With DFT-HSE06, we obtain for CrZn3 (I4/mmm) (spins ferromagnetic) a density of states N(E) averaged over approximately E_F ± 0.4 eV of 0.307 states/eV per atom, a spin polarization around the Fermi energy of -19.64 % and a max. atomic spin moment m_s of 3.684 μB. With DFT-PBEsol, we obtain for Mg2CrN3 (C2/c) (on the lattice of Mg2WN3) a density of states N(E) averaged over approximately E_F ± 0.4 eV of 0.338 states/eV per atom, a spin polarization around the Fermi energy of 91.14 % and a max. atomic spin moment m_s of 0.934 μB. Calculations on Ta2W4C3N3 (P3m1) with DFT-PBEsol yield a density of states N(E) averaged over approximately E_F ± 0.4 eV of 0.247 states/eV per atom, a Voigt–Reuss–Hill shear modulus of 239.7 GPa, an E_Hill of 594.5 GPa, a C11 of 686.0 GPa, a C12 of 229.8 GPa and a C13 of 188.3 GPa. Calculations on Sc2Pt8As (P4/mmm) with OFR2 yield a density of states N(E) averaged over approximately E_F ± 0.4 eV of 0.399 states/eV per atom. With rVV10, we obtain for CdI2-type FeBr2 (P-3m1) (spins up-up-down) (remark: doubtful) a density of states N(E) averaged over approximately E_F ± 0.4 eV of 0.955 states/eV per atom and a total energy with respect to the ferromagnetically initialised state of 63.21 meV per Fe atom. With DFT (LDA), we obtain for Sb4S3 (R-3m) a density of states N(E) averaged over approximately E_F ± 0.4 eV of 0.112 states/eV per atom. With TM, we obtain for Sr3Mn2FeO9 (P3m1) (remark: doubtful) a density of states N(E) averaged over approximately E_F ± 0.4 eV of 0.195 states/eV per atom, a spin polarization around the Fermi energy of 59.51 % and a max. atomic spin moment m_s of 2.990 μB. With optB88-vdW, we obtain for Co6GaAl5 (Cmmm) (+1% biaxial strain in the (001) plane) a density of states N(E) averaged over approximately E_F ± 0.4 eV of 0.527 states/eV per atom. With DFT-HSE06, we obtain for NbW3Se5Te3 (P3m1) a density of states N(E) averaged over approximately E_F ± 0.4 eV of 0.199 states/eV per atom. Calculations on FeRuGa (P1) with DFT-r2SCAN yield a density of states N(E) averaged over approximately E_F ± 0.4 eV of 0.718 states/eV per atom, a spin polarization around the Fermi energy of -11.35 % and a max. atomic spin moment m_s of 2.763 μB. Calculations on YRu4Si6 (I-42m) (-1.5% uniaxial strain along [110]) with DFT-r2SCAN yield a density of states N(E) averaged over approximately E_F ± 0.4 eV of 0.345 states/eV per atom, an E_strain of 2.408 meV/atom and an applied uniaxial stress (σ > 0 for tension) of -3.239 GPa. Calculations on W5Te8 (C2/m) with DFT-PBEsol yield a density of states N(E) averaged over approximately E_F ± 0.4 eV of 0.561 states/eV per atom. Calculations on Sr3Ta2O3S4 (P6_3) (on the lattice of Ba3Ta2O3S4) with optB86b-vdW yield a density of states N(E) averaged over approximately E_F ± 0.4 eV of 0.289 states/eV per atom. Calculations on HfZrTaO6 (I4mm) with AM05 yield a density of states N(E) averaged over approximately E_F ± 0.4 eV of 0.463 states/eV per atom. With DFT-r2SCAN, we obtain for ordered MgHfSb0.5As0.5 (Cmcm) (-1% biaxial strain in the (001) plane) a density of states N(E) averaged over approximately E_F ± 0.4 eV of 0.407 states/eV per atom, an E_strain of 2.811 meV/atom and an average in-plane stress (σ_xx + σ_yy)/2 (tensile > 0) of -2.145 GPa. With DFT (LDA), we obtain for YPd2Bi (P4/mmm) (P4/mmm order with 67% unlike pairs) (remark: doubtful) a density of states N(E) averaged over approximately E_F ± 0.4 eV of 0.512 states/eV per atom. Calculations on Ag3Te6BrCl2 (P1) with DFT (LDA) (remark: doubtful: the average over energy may be far from the value at the Fermi level itself, and can even change the other way) yield a density of states N(E) averaged over approximately E_F ± 0.4 eV of 0.250 states/eV per atom. With DFT-r2SCAN, we obtain for Ta2NbIr3Ga3 (Amm2) (Amm2 order with 67% unlike pairs) a density of states N(E) averaged over approximately E_F ± 0.4 eV of 0.346 states/eV per atom and an E − E(Amm2 order, 0% unlike pairs) of 0.176 meV/atom. Calculations on TaMo3S7Se (P3m1) with DFT-r2SCAN yield a density of states N(E) averaged over approximately E_F ± 0.4 eV of 0.183 states/eV per atom. With DFT (LDA), we obtain for Nb2SnReSe8 (Cm) (+0.75% uniaxial strain along [010]) a density of states N(E) averaged over approximately E_F ± 0.4 eV of 0.403 states/eV per atom. Calculations on ReSSe (Pm) (on the lattice of WSSe) with rev-vdW-DF2 yield a density of states N(E) averaged over approximately E_F ± 0.4 eV of 0.442 states/eV per atom. With TM, we obtain for BaRuPtO6 (P-31m) a density of states N(E) averaged over approximately E_F ± 0.4 eV of 0.619 states/eV per atom. With BEEF-vdW, we obtain for CrAu5 (C2/m) (+1% uniaxial strain along [001]) a density of states N(E) averaged over approximately E_F ± 0.4 eV of 0.387 states/eV per atom and a max. atomic spin moment m_s of 3.700 μB. With AM05, we obtain for SrNiPdGaSi (Pma2) a density of states N(E) averaged over approximately E_F ± 0.4 eV of 0.608 states/eV per atom.